Calculated properties

crystal, symmetry, theory, remark, formation energy [eV/atom]
AlGaNSb, R3m, DFT-PBEsol, -, 0.03
LiBS2, R3m, DFT-r2SCAN, doubtful: it includes the strain energy of another functional's geometry, -0.64
TiZr2Ge, R-3m, DFT-PBE, not the ground state, -0.20
Cd4Cu4AsP3, P-43m, DFT-PBEsol, doubtful: it includes the strain energy of another functional's geometry, 0.11